First-principles data

| Formula | Symmetry | System | Method | Remark | Result |
|---|---|---|---|---|---|
| simple cubic Bi | - | - | rev-vdW-DF2 | - | near-Fermi-level density of states (DOS, window half-width ≈ 0.2 eV) 0.581 states/eV per atom; average Fermi velocity 16.23 10⁵ m/s |
| Pd4Ag5 | C2/m | - | MS-PBEl | - | near-Fermi-level density of states (DOS, window half-width ≈ 0.2 eV) 0.370 states/eV per atom |
| U2Fe2Sn | P4/mbm | - | LDA | - | near-Fermi-level density of states (DOS, window half-width ≈ 0.2 eV) 0.905 states/eV per atom |
| MgAu2Al | Fm-3m | - | PBEsol | - | near-Fermi-level density of states (DOS, window half-width ≈ 0.2 eV) 0.258 states/eV per atom; average Fermi velocity 13.37 10⁵ m/s |
| MoWIr2Co4 | Amm2 | - | r2SCAN | - | near-Fermi-level density of states (DOS, window half-width ≈ 0.2 eV) 0.492 states/eV per atom; spin polarization P close to the Fermi level 15.18 %; largest atomic spin magnetic moment 1.307 μ_B |
| PdInF6 | C2/m | - | LDA | doubtful: the average over energy may be far from the value at the Fermi level itself, and can even change the other way | near-Fermi-level density of states (DOS, window half-width ≈ 0.2 eV) 0.646 states/eV per atom |
| HfTaSe4 | P-3m1 | +1% biaxial strain in the (0001) plane | rev-vdW-DF2 | - | near-Fermi-level density of states (DOS, window half-width ≈ 0.2 eV) 0.425 states/eV per atom; E_strained − E_unstrained 1.912 meV per atom; average in-plane stress (tensile positive) 1.393 GPa |
| Hf4NiGaN2 | P-6m2 | - | PBEsol | - | near-Fermi-level density of states (DOS, window half-width ≈ 0.2 eV) 0.592 states/eV per atom |
| Bi3Se4 | R-3m | +2% uniaxial strain along [0001], other dimensions held | r²SCAN+D3(BJ) | - | near-Fermi-level density of states (DOS, window half-width ≈ 0.2 eV) 0.375 states/eV per atom; E_strained − E_unstrained 0.906 meV per atom; longitudinal stress in uniaxial tension (+) or compression (−) 0.572 GPa |
| BaCaTa2O6 | P4/mmm | on the lattice of BaSrTa2O6 | mBEEF | - | near-Fermi-level density of states (DOS, window half-width ≈ 0.2 eV) 0.245 states/eV per atom |
| Rh5Pd | P-3m1 | - | r2SCAN | - | near-Fermi-level density of states (DOS, window half-width ≈ 0.2 eV) 1.396 states/eV per atom |
| TiTa4Fe5 | P4/mmm | - | PBEsol+SOC | - | near-Fermi-level density of states (DOS, window half-width ≈ 0.2 eV) 0.951 states/eV per atom; largest atomic spin magnetic moment 1.141 μ_B; magnitude of the largest atomic orbital magnetic moment 0.043 μ_B |
| MnFeF6 | R-3 | - | r2SCAN | not the ground state | near-Fermi-level density of states (DOS, window half-width ≈ 0.2 eV) 0.243 states/eV per atom; spin polarization P close to the Fermi level 96.84 %; largest atomic spin magnetic moment 4.112 μ_B |
| Ag2NiCuAl6 | Amm2 | on the lattice of Ru2NiCuAl6 | PBEsol | doubtful | near-Fermi-level density of states (DOS, window half-width ≈ 0.2 eV) 0.402 states/eV per atom |
| Nb2Cr2CN2 | Imm2 | - | PBEsol | doubtful | near-Fermi-level density of states (DOS, window half-width ≈ 0.2 eV) 0.592 states/eV per atom; spin polarization P close to the Fermi level 22.93 %; largest atomic spin magnetic moment 1.698 μ_B |
| ZrNbSe4 | P2/m | - | GFN1-xTB (tight binding) | doubtful: it relaxed to a cell whose proportions differ from the given one's by over 8% | near-Fermi-level density of states (DOS, window half-width ≈ 0.2 eV) 1.229 states/eV per atom |
| TiPtTe4 | P2/m | - | vdW-DF2 | - | near-Fermi-level density of states (DOS, window half-width ≈ 0.2 eV) 0.634 states/eV per atom |
| Mg2LaSmCu4 | P-6m2 | - | HSE06 | - | near-Fermi-level density of states (DOS, window half-width ≈ 0.2 eV) 0.523 states/eV per atom; spin polarization P close to the Fermi level 18.57 %; largest atomic spin magnetic moment 5.708 μ_B |
| Sr2Rh4CuSb3 | P-4m2 | - | SG4 | - | near-Fermi-level density of states (DOS, window half-width ≈ 0.2 eV) 0.622 states/eV per atom |
| YZnAl4 | F-43m | - | PBEsol | - | near-Fermi-level density of states (DOS, window half-width ≈ 0.2 eV) 0.688 states/eV per atom |
| Ti2Mo5Co | Pmmm | - | HSE06 | - | near-Fermi-level density of states (DOS, window half-width ≈ 0.2 eV) 0.563 states/eV per atom; spin polarization P close to the Fermi level 20.03 %; largest atomic spin magnetic moment 1.832 μ_B |
| Hf3Mn2Pd | P4/mmm | - | HSE06 | doubtful: the average over energy may be far from the value at the Fermi level itself, and can even change the other way | near-Fermi-level density of states (DOS, window half-width ≈ 0.2 eV) 0.153 states/eV per atom |
| TaTi2SiC4 | P3m1 | -4.5% biaxial strain in the (10-10) plane, other dimensions held | HSE06 | - | near-Fermi-level density of states (DOS, window half-width ≈ 0.2 eV) 0.185 states/eV per atom; E_strained − E_unstrained 78.12 meV per atom; average in-plane stress (tensile positive) -24.09 GPa |
| RuIn2 | Fddd | - | PBEsol | - | near-Fermi-level density of states (DOS, window half-width ≈ 0.2 eV) 0.124 states/eV per atom |
| PtTaS2Se2 | C2/m | on the lattice of HfTaS2Se2 | HSE06+D3(BJ) | - | near-Fermi-level density of states (DOS, window half-width ≈ 0.2 eV) 0.330 states/eV per atom |
| Co8Ge | I4/mmm | - | OFR2 | - | near-Fermi-level density of states (DOS, window half-width ≈ 0.2 eV) 1.037 states/eV per atom; spin polarization P close to the Fermi level -64.22 %; largest atomic spin magnetic moment 1.619 μ_B |
| Ta3Zr2Fe2 | C2/m | -1.2% biaxial strain in the (001) plane | HSE06 | - | near-Fermi-level density of states (DOS, window half-width ≈ 0.2 eV) 0.534 states/eV per atom; E_strained − E_unstrained 4.050 meV per atom; average in-plane stress (tensile positive) -3.277 GPa |
| WCoPt6 | Fmmm | on the lattice of WCoNi6 | HSE06 | - | near-Fermi-level density of states (DOS, window half-width ≈ 0.2 eV) 0.502 states/eV per atom |
| Ru2Al3 | I4/mmm | at 2.5 GPa | r2SCAN | - | near-Fermi-level density of states (DOS, window half-width ≈ 0.2 eV) 0.228 states/eV per atom |
| RuPdNi2B2 | Fmm2 | -0.8% biaxial strain in the (010) plane | PBEsol | doubtful: the average over energy may be far from the value at the Fermi level itself, and can even change the other way | near-Fermi-level density of states (DOS, window half-width ≈ 0.2 eV) 0.472 states/eV per atom |
| Y6NiGe2 | P-62m | +2% biaxial strain in the (10-10) plane, other dimensions held | r2SCAN | - | near-Fermi-level density of states (DOS, window half-width ≈ 0.2 eV) 1.336 states/eV per atom; E_strained − E_unstrained 7.997 meV per atom; average in-plane stress (tensile positive) 2.482 GPa |
| ScTiZr6 | P-6m2 | - | BEEF-vdW | - | near-Fermi-level density of states (DOS, window half-width ≈ 0.2 eV) 0.835 states/eV per atom |